{"compound": "rhombohedral BaZnS2", "space_group": "#166", "method": "PBEsol", "elastic stiffness c13 [GPa]": 25.89, "elastic stiffness c33 [GPa]": 65.01, "elastic stiffness c44 [GPa]": 0.55, "isotropic Poisson ratio (VRH)": 0.448}